Computed values

Compound, Symmetry, Method, Remark, ΔHf [eV per atom]
ordered P2Se1.5S1.5, No. 4, PET-OMat-S+D3(BJ) (machine-learned potential), doubtful: it relaxed to a cell whose proportions differ from the given one's by over 8%, -0.13
HfTe, No. 187, PET-OMat-S (machine-learned potential), -, -0.67
FrNa2P, Pmmn, r2SCAN+D4, -, -0.38
Nb8Cu3NiAl12, No. 166, PET-OMat-S (machine-learned potential), -, -0.42
AgAlS2, No. 166, PET-OMat-S+D3(BJ) (machine-learned potential), -, -0.81
HfPd3Al2, No. 164, N12, doubtful: it includes the strain energy of another functional's geometry, -0.78
La3FeAu, No. 12, r2SCAN+rVV10, doubtful: it includes the strain energy of another functional's geometry, -0.24
Sr4Rh2Au2CN, No. 139, PET-OMat-S (machine-learned potential), -, -0.55